EAM (force field) run on monoclinic Cu2PdPt [C2/m], (0 1 0)-oriented surface, 4.1 Å thick film finished: surface formation energy = 2.25 J m⁻²
PET-OMat-S (machine-learned potential) run on CoNiSi2 [P21], (001) surface, 13.3 Å film finished: surface formation energy = 1.14 J m⁻²
LDA run on orthorhombic PdTiSi2 [Pmc21], (0 1 0)-oriented surface, 9.5 Å thick film (remark: doubtful: it includes the strain energy of another functional's geometry) finished: surface formation energy = 1.80 J m⁻²
LDA run on hexagonal AlB2 [P6/mmm], (11-20)-oriented surface, 6.0 Å thick film (remark: doubtful: it includes the strain energy of another functional's geometry) finished: surface formation energy = 2.53 J m⁻²
PBEsol run on ZrGeTe [P4/nmm], (100) surface, 15.5 Å film finished: surface formation energy = 1.35 J m⁻²
PET-OMAD-S (machine-learned potential) run on monoclinic SnIn6 [C2/m], (1 0 0)-oriented surface, 11.2 Å thick film (remark: doubtful) finished: surface formation energy = 0.47 J m⁻²
MEAM (force field) run on monoclinic Fe5Mn [P2/m], (1 0 0)-oriented surface, 4.8 Å thick film finished: surface formation energy = 2.29 J m⁻²
PET-OMat-S (machine-learned potential) run on laurionite-type HPbOBr, (1 0 0)-oriented surface, 7.3 Å thick film finished: surface formation energy = 0.24 J m⁻²
WC run on orthorhombic Mo2W [Fmmm], (0 0 1)-oriented surface, 20.0 Å thick film (remark: doubtful: it includes the strain energy of another functional's geometry) finished: surface formation energy = 3.10 J m⁻²
LDA run on rhombohedral SnZnCTe [R3m], (11-20)-oriented surface, 3.8 Å thick film (remark: doubtful: it includes the strain energy of another functional's geometry) finished: surface formation energy = 0.37 J m⁻²
PBEsol run on orthorhombic NiCoGeSi [Pmc21], (0 1 0)-oriented surface, 17.5 Å thick film finished: surface formation energy = 2.22 J m⁻²
PBE run on Ba2InBi [Amm2], (110) surface, 5.4 Å film finished: surface formation energy = 0.37 J m⁻²